Zr$_3$Ge$_2$Sn [#156] | r2SCAN | density 6.301 g/cm^3 | ⟨d$_{NN}$⟩ 2.754 Å | unit-cell parameter a 4.584 Å | length of lattice vector c 15.57 Å | average of the 4 shortest interatomic distances from the Zr site 2.841 Å
Ta$_2$SiGe [#10] | PBEsol | density 12.06 g/cm^3 | ⟨d$_{NN}$⟩ 2.589 Å | unit-cell parameter a 2.949 Å | unit-cell edge length b 3.799 Å | length of lattice vector c 5.837 Å | ∠(a, c) of the conventional cell 103.2 deg
Ag$_2$Ge$_2$Si$_2$As$_5$P [#1] | PBEsol | density 5.108 g/cm^3 | ⟨d$_{NN}$⟩ 2.375 Å | unit-cell parameter a 6.880 Å | unit-cell edge length b 6.898 Å | length of lattice vector c 6.968 Å | average distance d$_{avg}$ from P to the 4 nearest atoms 2.359 Å
KMg$_4$Bi$_3$ intermetallic [#123] | PBEsol | density 5.040 g/cm^3 | ⟨d$_{NN}$⟩ 3.045 Å | unit-cell parameter a 4.753 Å | length of lattice vector c 11.13 Å | mean distance between the Bi site and its first-shell neighbors 2.964 Å